First-principles data

Q: What does transition-state theory on r2SCAN+rVV10 give for the etch step (*O)2SiF(OH) + H2O(g) → (*O)SiF(OH)2 + *OH (H2O breaking the Si-O back bond) on α-quartz SiO₂(0001) with 9.7 OH per nm², all in geminal Si(OH)2 pairs (A = 1.44 nm² per surface cell) (remark: this method missed its lab check on barriers; a higher saddle may lie on the way)?
A: The base-10 logarithm of the forward rate per unoccupied site in s⁻¹, from the gas at 1 Torr, 25 °C is -14.5, the base-10 logarithm of the forward rate per unoccupied site in s⁻¹, from the gas at 1 Torr, 250 °C is -7.5, the base-10 logarithm of the forward rate per unoccupied site in s⁻¹, from the gas at 1 Torr, 600 °C is -3.6, the log10(k/s⁻¹) from the adsorbed state at 25 °C is -12.8, the log10(k/s⁻¹) from the adsorbed state at 250 °C is -2.2 and the log10(k/s⁻¹) from the adsorbed state at 600 °C is 3.3.

Task: estimate the transition-state theory on r2SCAN+rVV10 result for the reaction SiH3CH3(g) → SiH2CH3* + H* (dissociative adsorption) at neighbouring atoms of two dimers in one row (bare Si and bare Si) on otherwise H-saturated Si(001)(2×1) (lateral cell area of 2.36 nm²) (remark: this method missed its lab check on barriers).
Answer: log10 of the rate in s⁻¹ per unoccupied site for gas-phase reactant at 1 Torr crossing the barrier at 400 °C 3.2, log10 of the rate in s⁻¹ per unoccupied site for gas-phase reactant at 1 Torr crossing the barrier at 600 °C 3.0, log10 of the rate in s⁻¹ per unoccupied site for gas-phase reactant at 1 Torr crossing the barrier at 800 °C 2.9, log10 of the rate in s⁻¹ per unoccupied site for gas-phase reactant at 1 Torr crossing the barrier at 1000 °C 2.9, log10(k/s⁻¹) from the adsorbed state at 400 °C 11.7 and log10(k/s⁻¹) from the adsorbed state at 600 °C 11.8